## hexagonal LaAg2Zn3 (space group P6/mmm, #191)
DFT (r2SCAN) results
elastic constant C11: 130 GPa
elastic constant C12: 59.9 GPa
elastic constant C13: 57.8 GPa
elastic constant C33: 152 GPa
elastic constant C44: 35.6 GPa

## SrNiPN (space group P4/nmm)
DFT (r2SCAN) results
wavelength of the reflectance dip: 700 nm
reflectance R(λ_dip): 13 %